{"formula": "Si2GeSn", "sg": "Pmm2, orthorhombic", "case": "biaxially strained by +3% in the (001) plane", "xc": "PBEsol", "volume [Å³/atom]": 24.7}
{"formula": "KIn2TiCl6", "sg": "R3, rhombohedral", "xc": "WC", "remark": "doubtful: it includes the strain energy of another functional's geometry", "formation energy [eV/atom]": -1.46}
{"formula": "MnFeCo3PtNi2", "sg": "P2/m", "case": "+2.4% biaxial strain in the (001) plane", "xc": "PBEsol", "lattice constant a [Å]": 5.186, "lattice constant b [Å]": 3.613, "lattice constant c [Å]": 5.011, "density [g/cm³]": 10.62, "mean distance to the nearest neighbour [Å]": 2.458, "shortest distance from Fe to its first shell of neighbours [Å]": 2.505}
{"formula": "MgHgZn2Te4", "sg": "Aem2", "xc": "PET-OMAD-S+D3(BJ) (machine-learned potential)", "shear modulus (Hill average) [GPa]": 15.54, "Young's modulus (Hill average) [GPa]": 42.04, "highest zone-centre vibration of the computed cell [cm⁻¹]": 268.4, "energy relative to the I-42m order [meV/atom]": -3.871, "Poisson's ratio (Hill average)": 0.353, "longitudinal speed of sound in a polycrystal [km/s]": 3.359}
{"formula": "AgAlTiTe4", "sg": "I-4, tetragonal", "xc": "MACE-MPA-0 (machine-learned potential)", "formation energy [eV/atom]": -0.39}
{"formula": "TaPd", "sg": "P4/nmm", "xc": "EAM (force field)", "remark": "doubtful: it relaxed to a cell whose proportions differ from the given one's by over 8%", "volume [Å³/atom]": 17.1}
{"formula": "Pb3SnCd2Te6", "sg": "P-3m1", "xc": "r2SCAN", "lattice constant a [Å]": 4.503, "lattice constant c [Å]": 43.90, "density [g/cm³]": 7.457, "mean distance to the nearest neighbour [Å]": 3.149}
{"formula": "SnGe", "sg": "Amm2, orthorhombic", "case": "uniaxial strain ε = -0.5% along [100]", "xc": "PET-OMAD-S (machine-learned potential)", "volume [Å³/atom]": 22.7}